Computed values

formula, space group, system, functional, remark, result
Ti3IrCo2 (10-10), "P-3m1, no. 164", film thickness 7.3 Å, BEEF-vdW, doubtful, workfunction 4.18 eV
FrY2F7, "Cmmm, no. 65", -, PBEsol, -, lattice constant a 6.976 Å; b-axis lattice constant 11.58 Å; length of lattice vector c 4.382 Å
Sc2HfIn3, "P4/mmm, no. 123", -, r2SCAN-L, -, DOS near EF (about ±0.2 eV) 0.921 states/eV per atom
LaPtPdIn, "P-6m2, no. 187", -, optB88-vdW, doubtful: it includes the strain energy of another functional's geometry, formation energy per atom -0.86 eV per atom
In8Al (100), "I4/mmm, no. 139", film thickness 10.1 Å, LDA, -, workfunction 3.88 eV
Nb4Cu3, "Cmmm, no. 65", "Ta_Nb (15-fold site), 1 out of 16", r2SCAN+D3(BJ)-ATM+SOC, -, DOS near EF (about ±0.4 eV) 0.842 states/eV per atom
K2NiO2 (110), "I4/mmm, no. 139", film thickness 11.1 Å, PBEsol, -, electron affinity (EA) 3.09 eV
Ti5Ru3, "P4/mmm, no. 123", -, PET-MAD-S 1.6 (machine-learned potential), -, elastic stiffness constant C44 74.43 GPa; νH 0.259; longitudinal acoustic velocity (polycrystalline average) 5.723 km s⁻¹; isotropic aggregate VS 3.262 km s⁻¹; Debye temperature from elastic constants 436.0 K
SrY3In2, Pmc21, -, PET-OMAD-S (machine-learned potential), -, G_Hill 22.85 GPa; Young's modulus E in the Hill approximation 57.68 GPa; νH 0.262; longitudinal acoustic velocity (polycrystalline average) 3.569 km s⁻¹; isotropic aggregate VS 2.026 km s⁻¹; Debye temperature from elastic constants 218.2 K
Sc3Ni2In4, "P-6, no. 174", "Pb_In (11-fold site), 1 out of 12", rev-vdW-DF2, -, DOS near EF (about ±0.4 eV) 0.436 states/eV per atom
perovskite GdVO3 (100), -, film thickness 8.4 Å, PBEsol, not the ground state, E_surf 1.40 J m-2
M-type lutetium tantalate, "C2/c, no. 15", "Te_Lu, 1 out of 4", r2SCAN, -, total spin moment per cell 1 Bohr magnetons; largest local spin magnetic moment μ_spin 0.215 Bohr magnetons
Ni3Ag6InSb, "Cm, no. 8", -, PBEsol, -, mean atomic volume 15.7 Å³ per atom
TiCu2Al, "Fm-3m, no. 225", "Sb_Al, 1 out of 8", r2SCAN, doubtful: it includes the strain energy of another functional's geometry, substitution energy E_sub 1.55 eV
Ca2ZrPt3Ge4, "P-4m2, no. 115", -, MS-B86bl, -, formation energy per atom -0.82 eV per atom
SrAg2In5, -, "(010) slab, film thickness ~12 Å, plane indexed on the ordered lattice, Ga replacing the outermost In atoms", r2SCAN, -, workfunction 4.13 eV